Computed values

At the PBE level, Hf2GeSi3N8 in Pm (remark: doubtful) shows a direction-averaged hole mass mh (harmonic mean) of 1.447 m_0. According to PBE, In2AlGaN4 in No. 6 has a direction-averaged hole mass mh (harmonic mean) of 0.292 m_0. According to LDA, In3Se2S in No. 8 has a direction-averaged hole mass mh (harmonic mean) of 0.146 m_0. At the RPBE level, ScIn2Al3N6 in No. 156 shows a direction-averaged hole mass mh (harmonic mean) of 0.536 m_0. According to PBEsol, a free-standing 2D crystal of Zr4S6TeSe (remark: doubtful: the gap is so narrow that the bands may be inverted) has a direction-averaged hole mass mh (harmonic mean) of 0.158 m_0. According to LDA, GaAl4P4As in No. 8 has a direction-averaged hole mass mh (harmonic mean) of 0.286 m_0. According to PBE, HfGeSi4N8 in Pm has a direction-averaged hole mass mh (harmonic mean) of 1.294 m_0. According to PBEsol, InGa3AlAs5 in No. 44 has a direction-averaged hole mass mh (harmonic mean) of 0.072 m_0, a GH of 37.90 GPa, an isotropic Young's modulus in the Voigt–Reuss–Hill (VRH) scheme of 95.61 GPa, a νH of 0.261 and a calculated Vickers hardness (empirical relation) of 5.724 GPa. At the r2SCAN level, Cd4TeSe2S in No. 111 shows a direction-averaged hole mass mh (harmonic mean) of 0.248 m_0 and a maximum phonon frequency at Γ (simulation cell) of 246.6 1/cm. At the rev-vdW-DF2 level, Sn2Ge2Se2STe in No. 6 shows a direction-averaged hole mass mh (harmonic mean) of 0.495 m_0 and a ΔH_mix relative to Sn2Ge2Se3Te (Pm) and Sn2Ge2S3Te (Pm) of 4.688 meV atom⁻¹. At the r2SCAN level, rock-salt CaSe in No. 225 shows a direction-averaged hole mass mh (harmonic mean) of 0.429 m_0, a GH of 36.12 GPa, an isotropic Young's modulus in the Voigt–Reuss–Hill (VRH) scheme of 88.03 GPa, an elastic stiffness coefficient c11 of 116.8 GPa, an elastic stiffness coefficient c12 of 19.79 GPa and an elastic stiffness coefficient c44 of 29.61 GPa. At the PBEsol level, Rb4SrMgZn2F12 in No. 139 (remark: doubtful) shows a direction-averaged hole mass mh (harmonic mean) of 1.367 m_0.